First-principles data

crystal & space group & system & theory & remark & result \\
\hline
CdTe & - & slab model of the (101̄0) surface, about 12 Å thick & HSE06@PBE & - & computed lowest direct bandgap 1.957 eV \\
FeZr₂B₂ & P4/mbm & C on the B site (CB), 25% C & DFT (r2SCAN) & - & mean density of states in a window of roughly ±0.4 eV centred on E_F 0.506 states/eV per atom; degree of spin polarisation around E_F 14.20 %; M_tot per cell 2.54 Bohr magnetons; max. atomic spin moment m_s 1.850 Bohr magnetons \\
CoAgCu2 & P4/mmm & - & EAM (force field) & - & compression modulus 118 GPa \\
In₃Sc₂YN₆ & Cm & neutral vacant In site (VIn) (site 2 of 3), 24-atom cell & r2SCAN+rVV10 & doubtful & M_tot per cell 3 Bohr magnetons \\